Computed values

Measurements on MnBr2 (P-3m1) find a formation enthalpy of -92 kcal/mol (298 K, from Mn(s) and liquid Br2, evaluated from literature data). At the r2SCAN+U+rVV10 level, MnBr2 (manganese dibromide) (Pnnm) shows an E_f of -1.22 eV atom⁻¹.

According to DFT (PBE), WFe2O6 (I4/mmm) has a total magnetic moment per atom of 0.00 μB/atom.

According to HSE06 hybrid DFT, TiRaS3 (Pm-3m) has a calculated Eg of 0.44 eV.

At the HSE06 hybrid DFT level, BeSrSiO4 (P6_3) shows a calculated minimum direct energy gap of 6.32 eV.